r2SCAN run on Pt4Ni3Ta in I4/mmm finished: heat of formation = -0.4 eV atom⁻¹
r2SCAN+rVV10 run on AuSH in Aem2 finished: heat of formation = -0.1 eV atom⁻¹
r2SCAN run on Pt2NiW in Pmmm finished: heat of formation = -0.2 eV atom⁻¹
r2SCAN+U run on Ni2MnIrO8 in Cmmm finished: heat of formation = -1.1 eV atom⁻¹